Calculated properties

Calculations on a complex of an oxygen dopant on an arsenic site and a gallium-on-arsenic antisite defect in ZB gallium arsenide (charge state +1, C1 symmetry) with PBEsol at r²SCAN's lattice (remark: the ground state's spin is unsure; the cell may be too small) yield an average O–Ga bond length (3 bonds of the defect O, 64-site supercell, single k-point) of 1.991 angstrom.